Computed values

Task: estimate the HSE06 hybrid DFT result for a threefold-coordinated Ge atom with one dangling bond and three Ge neighbours, near the interface between GeO2 and Ge(110) (0.9 Å from interface 1 on the Ge side) (remark: one site in one model; this method failed its lab check on Si and SiC).
Answer: effective correlation energy U (charge 0) 0.34 eV

Q: What does r²SCAN+rVV10 give for a gain peak (mostly the twist of CH2 bonded to two C; the lower in wavenumber of 2 such) in the infrared difference spectrum (after less before, reacting groups only, field normal to the surface, 20 cm-1 line width) of the step Ru(chd)(CO)3 → Ru(chd)(CO)2* + CO (chd = 1,3-cyclohexadiene) on hydroxylated α-Al2O3(0001) surface with 15.3 bridging OH groups per nm² (cell covering 1.4 square nanometres) (remark: such values missed their lab check in r2SCAN+rVV10; the product may have lower forms)?
A: The harmonic wavenumber is 1206 cm-1.

Task: estimate the PBEsol on HSE06 geometries result for a Ga dangling bond (backed by three N) with added Cl (charge +2; at the interface at the Ga face (0001) of GaN; nearest its centre are Cl at 1.2 Å, Ga at 1.2 Å and O at 2.1 Å) in a stack of Al2SiO5 layer on the (0001) surface of GaN (remark: atoms' shifts narrowly missed their lab check; one small model of the interface; includes a wider rearrangement of the stack; atoms move off their sites).
Answer: initial-state Ga 2p binding-energy shift caused by the defect (one atom 4.0 Å from the defect's centre) 0.58 eV, initial-state Ga 2p binding-energy shift caused by the defect (mean over 2 atoms 4.1 Å from the defect's centre) 0.60 eV, initial-state N 1s binding-energy shift caused by the defect (one atom 4.2 Å from the defect's centre) 0.59 eV and initial-state O 1s binding-energy shift caused by the defect (one atom 4.3 Å from the defect's centre) 1.34 eV

Q: What does ωB97X-D3(BJ) give for the gas-phase silylation Hf(N(CH3)2)3Cp + SiH4 → Hf(N(CH3)2)3(SiH3) + CpH?
A: The Hf-C distance (reacting bond in the first reactant) is 2.51 Å, the Hf-C Mayer bond order (reacting bond in the first reactant) is 1.60, the Hirshfeld charge on the Hf in the first reactant is 0.63 e, the H-Si distance (reacting bond in the second reactant) is 1.48 Å and the H-Si Mayer bond order (reacting bond in the second reactant) is 0.96.

Q: What does DFT (PBEsol) give for Zr diffusion along the coincidence interface of Rh(111) with O-terminated α-quartz SiO2(0001) (matched at 13:4 surface cells, rotated by 13.9°, SiO2 strained by -1.5% and -1.5%) (remark: the same calculation in r2SCAN missed its lab check; an idealized interface; metastable, as the host can rebuild around the defect)?
A: The segregation energy from its most stable site in bulk Rh (negative if bound) is -3.65 eV.

Q: What does LAK give for orthorhombic In1 Pd2 [No. 62] (remark: not checked against measurements)?
A: The Fermi surface area summed over both spins is 24.2 Å⁻², the mean Fermi velocity is 7.68 ×10⁵ m/s and the density of states at the Fermi level is 0.387 states/(eV atom).

Task: estimate the B2GP-PLYP-D3(BJ)//ωB97X-D3(BJ) result for the gas-phase dissociation GaMe3(py) → GaMe2(py) + CH3 (py: pyridine) (remark: not checked against measurements).
Answer: bond dissociation energy at 0 K 3.13 eV

Q: What does RPBE on rescaled rev-vdW-DF2 geometries give for O out-diffusion at the N-terminated ε-TaN(10-11) surface (θ_O = 4.8 nm⁻² (4 atoms/cell), least-bound atom, IS: lowest minimum at depth 2.15–4.3 Å, FS: lowest subsurface minimum at depth ≤ 2.15 Å, rest of the adlayer still adsorbed) (remark: not checked against measurements; the saddle leads to a state with a displaced host atom)?
A: The overall barrier (without zero-point energy) is 2.98 eV.

Task: estimate the DD-PBE0 on HSE06 geometries result for a Be substitutional on Ga neighboring a missing Ga atom in β-Ga2O3 [No. 12] (charge -1, spin 1/2, on the Ga site with 4 O at a mean 1.84 Å and the Ga site with 6 O at a mean 2.00 Å, about C1 symmetry, nucleus: Ga with 5 O at 1.86 to 2.05 Å, 2.72 Å from the atom with the most spin) (remark: this charge is never the stable one; the ground state is unsure; the isotropic part lacks core polarization).
Answer: isotropic ⁶⁹Ga hyperfine coupling a -10.7 MHz and axial ⁶⁹Ga hyperfine coupling b (A∥ = a + 2b) 1.01 MHz

Task: estimate the r2SCAN meta-GGA result for a Ru atom (bonded to 1 O at 2.14 Å and 9 Ru at 2.58 to 2.81 Å; in the electrode's outer plane) in a stack of amorphous Al2O3 MIM capacitor with Ru(0001) electrodes (remark: one small model of the interface; the stack has a lower, rebuilt form).
Answer: Bader charge of Ru (ground state) 0.15 e

Q: What does r²SCAN+rVV10//rev-vdW-DF2 give for CH3CH2OH on the Ru(0001) surface at a hexafluoroacetylacetonate precoverage of 1.3 nm⁻² (1.59 nm² cell, hfac: hexafluoroacetylacetonate) (remark: the same calculation in rev-vdW-DF2 missed its lab check on clean surfaces; the clean surface's cell may differ in width)?
A: The change in adsorption energy from the clean surface (positive if weaker) is -0.48 eV.

Q: What does PBEsol on r²SCAN geometries give for the recoil ejection of O from the surface of α-quartz SiO2(10-10) with 7.6 vicinal silanols per nm² (1.31 nm² slab at 0 K, O launched along the outward normal from 1.12 Å below the top atom, 2 bonds to substrate Si) (remark: not checked against measurements)?
A: The frozen-atom removal energy (to take neutral O far away with every atom frozen) is 9.64 eV.

Q: What does HSE06 hybrid DFT give for a Cu substitutional on Zn neighboring a N substitutional on O in O1 Zn1 (ground-state configuration in each charge state) (remark: not checked against measurements)?
A: The relaxation volume (charge +2, Fermi level at the valence band top) is 18.5 Å³, the relaxation volume (charge +2, Fermi level at the conduction band bottom) is 23.7 Å³, the slope of the formation energy with tensile biaxial strain in the (001) plane (charge +2, Fermi level at the valence band top) is -303 meV/%, the slope of the formation energy with tensile strain under uniaxial stress along [100] (charge +2, Fermi level at the valence band top, minimum over orientations) is -92 meV/% and the slope of the formation energy with tensile strain under uniaxial stress along [100] (charge +2, Fermi level at the valence band top, maximum over orientations) is -71 meV/%.

Task: estimate the r²SCAN ΔSCF on HSE06 geometries result for an O atom (bonded to 2 Zn at 2.04 to 2.12 Å, 1 Hf at 2.06 Å and 1 In at 2.34 Å; 2.3 Å from the defect's centre; 1.0 Å into the amorphous InGaZn4O7 from the interface) at an O vacancy (charge 0; 0.6 Å into the amorphous InGaZn4O7 from the interface) in a stack of a-HfO2/a-InGaZn4O7 stack (remark: atoms' shifts narrowly missed their lab check; one small model of the interface).
Answer: core-level O 1s binding-energy shift (relative to the mean line inside the amorphous InGaZn4O7 without the defect) -0.72 eV

Q: What does r2SCAN meta-GGA give for polar orthorhombic (Pca21) ZrO2 with Sc on 12.5% of the cation sites and compensating vacancies on 3.12% of the O sites (clamped to the polar phase's (001) plane at +2% biaxial strain, in its own lowest orientation, one quasi-random Zr28Sc4O62 cell) (remark: not checked against measurements)?
A: The shortest edge of the pseudocubic cell is 5.021 Å, the middle edge of the pseudocubic cell is 5.175 Å and the longest edge of the pseudocubic cell is 5.356 Å.

Q: What does r2SCAN meta-GGA give for boundary diffusion of interstitial N along the [001]-axis Σ5 (310) symmetric tilt grain boundary in CsCl-type RhAl (remark: not checked against measurements)?
A: The migration barrier (along [001]) is 0.51 eV, the migration barrier (along [1-30]) is 2.45 eV, the migration barrier in the easiest direction minus the bulk's is 0.28 eV and the migration barrier in the easiest direction minus the bulk's, plus the segregation energy is -2.47 eV.

Q: What does LAK + Landauer transport give for Zn at the (114)[1-10] Σ9 STGB of bcc W (W-site substitution, solute areal density 4.69 nm⁻²) (remark: the same calculation in r2SCAN missed its lab check on pure metals' clean boundaries; may not be converged)?
A: The specific resistance added to the clean boundary's is 0.55 fΩ m², the specific resistance is 2.10 fΩ m², the mean electron reflection probability is 61.6 % and the Landauer conductance per area is 0.2936 ×10¹⁵ S/m².

Q: What does HSE06 on r²SCAN geometries give for an O atom (bonded to 2 In and 2 Zn; 2.74 Å from the defect) at an O vacancy with one H 4.1 Å away (charge -1; as H on metal; the missing O was bonded to 1 In and 3 Zn; the metals nearest to the vacant site are In at 1.4 Å, Zn at 1.8 Å, Zn at 2.1 Å, Zn at 2.7 Å and Zn at 3.3 Å) in amorphous In-Zn oxide (In:Zn = 1:3) (remark: such values missed their lab check; a learned potential made the glass; it may ionize in a larger cell; metals trap two of the electrons, and in HSE06 such forms are almost never as stable as charge +1; the sign means little, as η is near 1)?
A: The quadrupole coupling C_Q of ¹⁷O is 2.07 MHz.

Task: estimate the HSE06 on r²SCAN geometries result for an O atom (of a hydroxyl; neighbours Ga at 2.04 Å (which has 5 O), Zn at 2.08 Å (4 O); H at 0.979 Å; 0.98 Å from the defect) at interstitial H (charge +1; as a hydroxyl; nearest metals Ga at 2.4 Å, Zn at 2.5 Å, Zn at 2.6 Å, Zn at 2.8 Å and Ga at 2.9 Å) in amorphous GaZnO_x (Ga/Zn = 1/2) (remark: such values missed their lab check; a learned potential made the glass; includes a lasting rearrangement of the glass).
Answer: quadrupole coupling C_Q of ¹⁷O -6.12 MHz and field-gradient asymmetry η 0.82

Q: What does r²SCAN+rVV10 give for the reaction P-O + HCl → P-Cl + H-O of one molecule with one P-O bond in Si28B6P4O75 glass (a borophosphosilicate with Si, B and P in the atomic proportions 14:3:2) (attack on P in one PO4 unit, breaking a representative 1.56 Å bond to the O that bridges 1 P and 1 Si at 147°) (remark: this method missed its lab check on reaction energies; the glass is a bond-switching model)?
A: The free energy of reaction (each gas at 1 bar, 25 °C) is 0.98 eV, the free energy of reaction (each gas at 1 bar, 400 °C) is 1.56 eV and the free energy of reaction (each gas at 1 bar, 900 °C) is 2.28 eV.

Task: estimate the r²SCAN on HSE06 geometries result for a Sr substitutional on Hf neighboring a W substitutional on Hf in Hf1 O4 Zr1 [No. 7] (polar orthorhombic phase, Hf and Zr in alternate (001) planes, charge +1, spin 1/2, about C1 symmetry, nucleus: Zr with 7 O at 2.02 to 2.33 Å, 2.1 Å from the atom with the most spin) (remark: this charge is never the stable one; the isotropic part is numerically unsure by about 3 MHz; the isotropic part lacks core polarization; in a test radical the isotropic part was over 25% off the all-electron value).
Answer: isotropic ⁹¹Zr hyperfine coupling a 12.5 MHz

Task: estimate the binary-encounter-Bethe (BEB) theory on Hartree-Fock orbitals with an ωB97M-V threshold result for gaseous Mo(CO)5(SMe2) (name: pentacarbonyl(dimethyl sulfide)molybdenum) (remark: not checked against measurements).
Answer: electron-impact ionization rate coefficient (Maxwellian electrons, kT = 2 eV) 1.2e-15 m³/s, electron-impact ionization rate coefficient (Maxwellian electrons, kT = 3 eV) 6.8e-15 m³/s, electron-impact ionization rate coefficient (Maxwellian electrons, kT = 5 eV) 3.6e-14 m³/s and electron-impact ionization rate coefficient (Maxwellian electrons, kT = 10 eV) 1.7e-13 m³/s

Q: What does LC-ωPBE-D3(BJ)/SMD//B3LYP-D4 give for HF-mediated Si–Ge bond scission in the SiGe model cluster Si(GeH3)(OH)2-GeH3 in water (1 further explicit water, etchant at 1 mol/L, associative path) (remark: this method missed its lab check; ωB97M-V's barriers for Ge and SiGe are far above those from measured etch rates)?
A: The Gibbs energy barrier at 25 °C (largest rise from the reactants or any minimum reached first) is 93.8 kJ/mol and the log10 of the Eyring rate per bond in s⁻¹ (25 °C, 1 mol/L of etchant) is -3.6.

Task: estimate the RPBE result for Ti at the coincidence interface of Rh(111) with TiN(001) (one solute atom per 1.00 nm², matched at 16:11 surface cells, rotated by 4.3°, TiN strained by 2.4% and -0.8%) (remark: the same calculation in r2SCAN missed its lab check; an idealized interface, with no sites tried inside the TiN).
Answer: Rice-Wang change in the work of separation per solute atom (negative if embrittling) (solute on the Rh fracture surface) -0.20 eV